Crystal  Symmetry  Case  Theory  γ_surf [J/m2]
Ba3 Ir1 O5  Immm  (001) surface plane, top layer Ba, then 2 O  DFT-r2SCAN  0.73
Ba3Mg2Sb4  C2/m  (001) surface, ending in Ba over Sb  r2SCAN+rVV10  0.72
Ge1 Y2 Zn3  Fmmm  (001) surface plane, top layer a half layer of Y, then ZnGe  DFT-r2SCAN  1.59
As1 Te3 V3  P63/m  (21-31) surface plane, top layer V, then Te  DFT-r2SCAN  0.62
Mo1 N1 Ta1  P4/nmm  (101) surface plane, top layer MoN, then Ta  DFT-r2SCAN  3.32
ytterbium hexaboride (YbB6)  Pm-3m  (100) surface plane, top layer a half layer of Yb, then B  DFT-r2SCAN  2.61
CuGa4AlTe8  P-42m  (101) surface, ending in 2 Te over 2 Ga  r2SCAN+rVV10  0.53
Se4 Ti3  C2/m  (20-1) surface plane, top layer Se, then Se and Ti  DFT-r2SCAN  0.28
Al1 Fe3 Si2  P4/mmm  (103) surface plane, top layer Al1 Fe3 Si2, then Al1 Fe3 Si2  DFT-r2SCAN  2.45
B2 Mg3 O8 Pt1  C2/m  (111) surface plane, top layer O, then a half layer of Mg2B2, 2 O, O and MgPt  DFT-r2SCAN  1.40
scandium carbodiimide (Sc2(CN2)3)  R-3c  (11-20) surface plane, top layer CN4, then 2 C  DFT-r2SCAN  0.67
KBaFeO3  Cmce  (010) surface, ending in K over O  r2SCAN+U  0.41
Ba3 C1 F7 O3 Sc1  Cmcm  (110) surface plane, top layer Ba, then 3 F  DFT-r2SCAN  0.50
Hg3 Zr1  Pm-3m  (111) surface plane, top layer Hg3 Zr1, then Hg3 Zr1  DFT-r2SCAN  0.86
1:2 ordered perovskite barium calcium niobate  -  (0001) surface plane, top layer a half layer of Ca, then Ba  DFT-r2SCAN  1.17
rock-salt ScN  Fm-3m  (110) surface, ending in ScN over ScN  DFT-r2SCAN  2.98